At the r2SCAN+D3(BJ) level, TeI4 (tellurium tetraiodide) [#141] ((001) biaxial strain, ε = -2.4%) (remark: doubtful) shows a reciprocal of the direction-averaged inverse hole effective mass of 1.204 m₀.